DFT results

* Al2O3, (100) film, about 12 Å thick, with Ga for the outermost Al: AM05 electron affinity 3.43 eV
* GeBi₂Te₄, neutral Ge-site vacancy in a sheet, 28-atom supercell, elemental reference states: DFT-PBEsol formation energy 1.54 eV
* ordered Mg₀.₂₅Zn₀.₇₅Se (space group P4̄3m): DFT-PBEsol harmonic mean of the directional hole effective masses 0.274 m_0, G_VRH 23.85 GPa, Hill-averaged Young's modulus 63.25 GPa, frequency of the highest optical mode at Γ in the computed cell 298.3 cm^-1, energy relative to the composition-weighted average of ZnSe and MgSe in their F4̄3m forms 12.61 meV per atom, Hill-averaged Poisson ratio 0.326
* ordered SnSSe₀.₇₅Te₀.₂₅ (space group P3m1), neutral antisite Sn on the S sublattice (site 3 of 4), 36-atom supercell, elemental reference states: PET-OMAD-S (machine-learned potential) (remark: doubtful: it includes the strain energy of another functional's geometry) formation energy 1.28 eV
* HfPtSe₄ (space group P3̄m1), Br-on-Se substitution (next to 3 Pt), site fraction 1/16: DFT-PBE (remark: doubtful) mean density of states in a window of roughly ±0.4 eV centred on EF 0.215 states/eV per atom
* ordered Ga₀.₇₅Al₀.₂₅As (space group Pmm2), neutral Ga-site vacancy (site 2 of 2), 32-atom supercell, elemental reference states: PET-OMat-S (machine-learned potential) formation energy 3.18 eV
* TaWS₄ (space group Cm), ultrathin sheet, layer count 3: rVV10 mean density of states in a window of roughly ±0.2 eV centred on EF 0.416 states/eV per atom
* HfTiO4 (space group I41md), (110) surface, 9.4 Å film: DFT-PBEsol surface energy σ 1.03 J m-2
* ordered Sc₀.₈Al₀.₁In₀.₁N (space group P4/m): rSCAN harmonic mean of the directional hole effective masses 0.406 m_0
* ordered MoS₁.₇₅Se₀.₂₅ (space group P3m1): SevenNet-0+D3(BJ) (machine-learned potential) second-order elastic constant C44 9.60 GPa, Hill-averaged Poisson ratio 0.306
* ScGaAl₂O₆ (space group R3), neutral Sc-site vacancy, 40 atoms/cell: DFT-PBEsol net spin magnetization integrated over the cell 3 μ_B, maximum atom-resolved spin moment 0.431 μ_B
* (0 1 0) Te₂GeO₆ surface (space group P2₁/c), 10.3 Å thick layer: DFT-PBEsol electron affinity 4.34 eV
* (112̄0) wurtzite InN surface (space group P6₃mc), 3.5 Å thick layer: DFT-PBE valence band maximum below the vacuum level 5.45 eV
* beta-PbO (space group Pbcm), ultrathin sheet, layer count 2: PBE+D3(BJ) valence band maximum below the vacuum level 4.69 eV
* (0 0 1) orthorhombic CaF₂ surface, 3.5 Å thick layer: PBE0@PBE valence band maximum below the vacuum level 11.28 eV; vs expt.: CaF2 (Fm-3m): ionisation energy = 11.96 eV (printed as work function, counted from valence band top)
* LaNi₂Ge₂ (space group I4/mmm), neutral Ni-site vacancy, 25 atoms/cell: DFT (r2SCAN) (remark: doubtful: the average over energy may be far from the value at the Fermi level itself, and can even change the other way) mean density of states in a window of roughly ±0.4 eV centred on EF 0.708 states/eV per atom
* Fe₂PtNi₉ (space group P3̄m1): DFT-PBE atomic volume 11.5 Å³ per atom
* 1T-HfSe₂ (space group P3̄m1), ultrathin sheet, layer count 2: r2SCAN+rVV10 valence band maximum below the vacuum level 5.80 eV
* ordered W₀.₇₅Mo₀.₂₅Si₂ (space group Immm): DFT-PBEsol mean density of states in a window of roughly ±0.4 eV centred on EF 0.123 states/eV per atom
* InSbSeTe₂ (space group R3m), ultrathin sheet, layer count 2: DFT (r2SCAN) computed minimum direct energy gap 0.450 eV
* Ta₄CN (space group P3̄m1), Nb-on-Ta substitution (next to 3 C), site fraction 1/16: DFT (r2SCAN) (remark: doubtful: it includes the strain energy of another functional's geometry) substitution energy 0.09 eV
* (1 1 0) ordered Zn₀.₅Cd₀.₅O surface (space group P4/mmm), 9.0 Å thick layer: PET-OMAD-S (machine-learned potential) surface energy σ 0.46 J m-2
* (0 1 0) MoMn surface (space group Cmmm), 12.7 Å thick layer: DFT-PBEsol surface energy σ 2.92 J m-2
* LiPd2Sb (space group Fm-3m), (110) surface, 4.5 Å film: MACE-MPA-0 (machine-learned potential) surface energy σ 0.68 J m-2
* (0 0 1) NiB surface (space group Cmcm), 8.9 Å thick layer: DFT (r2SCAN) (remark: doubtful: it includes the strain energy of another functional's geometry) surface energy σ 2.66 J m-2
* CdTiO₃ (space group R32): DFT-PBEsol theoretical density 5.871 g/cc, avg. NN distance rNN 2.008 angstrom, a 5.431 angstrom, length of lattice vector c 13.84 angstrom, average distance between Ti and its 6 nearest neighbours 1.979 angstrom; vs expt.: CdTiO3 (orthorhombic, Pnma): density = 6.5 g/cm³ (298 K)
* Ge2STe (space group Pm): HSE06@PBE (remark: doubtful: the k-points may have missed a band edge, or a crossing of bands) computed largest gap near EF 0.214 eV, computed electronic gap between occupied and empty levels 0.214 eV
* (112̄0) ordered Hg₀.₈Zn₀.₂S surface (space group R3m), 6.2 Å thick layer: DFT-PBE electron affinity 4.64 eV
* hcp Cd (space group P63/mmc), Ga substituting for Cd, 1 in 36: DFT-PBEsol mean density of states in a window of roughly ±0.4 eV centred on EF 0.247 states/eV per atom
* ordered KMgSb₀.₅As₀.₅ (space group Imma): DFT (LDA) (remark: doubtful: it includes the strain energy of another functional's geometry) energy relative to the composition-weighted average of KMgAs and KMgSb in their P4/nmm forms 9.659 meV per atom
* TaMoS₃Se (space group P3m1): r2SCAN+rVV10 mean density of states in a window of roughly ±0.4 eV centred on EF 0.360 states/eV per atom
* (112̄0) VNbC₂ surface (space group P6̄m2), 8.8 Å thick layer: DFT (r2SCAN) work function 3.64 eV